| compound | symmetry | theory | lattice constant a [Å] | lattice constant b [Å] | lattice constant c [Å] | density [g/cm³] | mean distance to the nearest neighbour [Å] | mean distance from Cd to its 6 nearest neighbours [Å] |
|---|---|---|---|---|---|---|---|---|
| Cd3Mg2S4Se | Imm2 | r2SCAN meta-GGA | 3.822 | 5.425 | 19.19 | 4.951 | 2.664 | 2.730 |